Simulation summary

Ga5PAs4 (space group R3m, #160) (biaxially strained by +1% in the (0001) plane) was studied in DFT (PBE), where its lattice strain Δd/d0 of the (0001) planes equals -0.418 %.
Within revTPSS, LuPb2AsO6 (space group P4/mmm, #123) (remark: doubtful: it includes the strain energy of another functional's geometry) is found to have an E_f of -1.64 eV/atom.